At the r2SCAN+rVV10 level, a (301)-oriented surface of YRhO3 (yttrium rhodium oxide) (space group Pnma) (remark: may be polar) shows a surface energy γ of 2.21 J m⁻². At the r2SCAN level, IrPt3Al2 (space group Pmma) shows a ΔHf of -0.81 eV per atom.